Calculated properties

CsRbO in F-43m, #216 | r²SCAN+rVV10 | D_calc: 4.72 g/cc | ΔE vs. competing phases: 38 meV atom⁻¹ | E_coh: 2.59 eV/atom
MgRh4ZnBi2 in P4/mmm | DFT-r2SCAN | D_calc: 11.55 g/cc | ΔE vs. competing phases: 121 meV atom⁻¹ | E_coh: 3.92 eV/atom | density of states at the Fermi level: 0.27 per eV per atom
Nb4CoBe in P4/mcc | DFT-r2SCAN | D_calc: 8.00 g/cc | ΔE vs. competing phases: 51 meV atom⁻¹ | E_coh: 5.78 eV/atom | density of states at the Fermi level: 1.07 per eV per atom
CaIn2N2 in P63/mmc, #194 | DFT-r2SCAN | D_calc: 6.07 g/cc | ΔE vs. competing phases: -121 meV atom⁻¹
LuSc2Te3 in P63/mmc, #194 | DFT-r2SCAN | D_calc: 6.86 g/cc | ΔE vs. competing phases: 38 meV atom⁻¹ | E_coh: 4.49 eV/atom | density of states at the Fermi level: 0.68 per eV per atom
TiCoAl5 in P4/mmm, #123 | DFT-PBEsol | D_calc: 3.83 g/cc | density of states at the Fermi level: 0.37 per eV per atom
Sn3SeS2 in P3, #143 | DFT-r2SCAN | D_calc: 4.82 g/cc | ΔE vs. competing phases: 43 meV atom⁻¹ | E_coh: 3.47 eV/atom
Ba2CuS2Br2 in I4/mmm, #139 | r²SCAN+rVV10 | D_calc: 4.94 g/cc | ΔE vs. competing phases: 4 meV atom⁻¹ | E_coh: 4.41 eV/atom | density of states at the Fermi level: 0.16 per eV per atom